Calculated properties

formula  symmetry  method  density [g/cm³]  mean distance to the nearest neighbour [Å]  lattice constant a [Å]  lattice constant c [Å]  mean distance from the Ni site to its 6 nearest neighbours [Å]
NiRhF6  R-3  PBEsol  4.881  1.938  4.921  13.41  1.941